silicon dioxide (SiO$_2$) [P6$_2$22, No. 180], biaxially strained by +1% in the (0001) plane
functional: PBE
strain energy per atom: 1.218 meV atom⁻¹
average in-plane stress (σ$_{xx}$ + σ$_{yy}$)/2 (tensile > 0): 1.465 GPa

antiperovskite Fe$_3$RhN
functional: revTPSS
V/N: 11.0 Å³ per atom

ordered PtGe$_{0.5}$Si$_{0.5}$ [Pmc2$_1$, No. 26]
functional: PBE
a-axis lattice constant: 3.696 angstrom
cell length b: 6.090 angstrom
unit cell dimension c: 5.741 angstrom
theoretical density: 12.61 g/cm³
mean NN distance: 2.457 angstrom
shortest bond length from Pt to its first coordination sphere: 2.415 angstrom

Ti$_2$NbMoAl$_{12}$ [Pmmm, No. 47], -1.5% (100) biaxial strain, out-of-plane dimension fixed
functional: PBEsol
mean NN distance: 2.664 angstrom
shortest bond length from Ti to its first coordination sphere: 2.663 angstrom
maximum first-shell bond length around titanium: 2.823 angstrom

Hf$_4$Ir$_7$Co [C2/m, No. 12]
functional: BLYP
mean density of states in a window of roughly ±0.4 eV centred on E$_F$: 0.976 states/eV per atom

ordered InGa$_{0.5}$Al$_{0.5}$O$_3$ [P$\bar{6}$m2, No. 187], ε = +2.4% along [0001], all other strain components zero
functional: PBEsol
strain energy per atom: 5.334 meV atom⁻¹
uniaxial stress (+ tensile, − compressive): 6.670 GPa

CaPbHf$_2$O$_6$ [P4mm, No. 99]
functional: PBE
CBM effective mass: 0.49 m0

Ga$_4$N$_3$Sb [P3m1, No. 156]
functional: LDA
mean density of states in a window of roughly ±0.2 eV centred on E$_F$: 0.145 states/eV per atom

ordered Hf$_{0.25}$Zr$_{0.25}$Ti$_{0.5}$O$_2$ [Pm, No. 6], -1% strain applied along the [001] axis
functional: PBEsol
strain energy per atom: 0.268 meV atom⁻¹
uniaxial stress (+ tensile, − compressive): -0.397 GPa

MoOS [P4/nmm, No. 129]
functional: PBE
mean density of states in a window of roughly ±0.2 eV centred on E$_F$: 0.554 states/eV per atom

Rb$_2$LiInCl$_6$ [P4/mmm, No. 123]
functional: PW91
remark: doubtful: it includes the strain energy of another functional's geometry
E$_f$: -1.61 eV/atom

A15 Ti$_3$Ir, -2.4% strain applied along the [111] axis
functional: r2SCAN
lowest zone-center optical phonon frequency (negative if imaginary): 113.3 cm^-1